According to r²SCAN, GaAlNP (Cm, no. 8) (-1.6% (001) biaxial strain) has a calculated min. direct gap of 0.377 eV. According to PBE0, Mg3ZnO4 (R-3m, no. 166) has a calculated min. direct gap of 5.888 eV.